Crystal  Symmetry  Case  Functional  Remark  Energy of formation [eV]
Al2InN3  P3m1, no. 156  neutral missing Al atom (site 4 of 4), 36-atom supercell, elemental reference states  r2SCAN  doubtful: it includes the strain energy of another functional's geometry  8.8
Ga4TeSe2S  P3m1, no. 156  neutral Ga self-interstitial, 48-atom supercell, elemental reference states  PBE+D3(BJ)  doubtful  1.5
GeSiO4  P-42_1m, no. 113  neutral missing O atom (next to 1 Ge and 2 Si), 24-atom supercell, elemental reference states  PBEsol  -  5.2
Y2TaNbO8  C2  neutral Ta-on-Nb antisite, 48-atom cell, from the pure elements  MACE-MPA-0 (machine-learned potential)  -  -1.0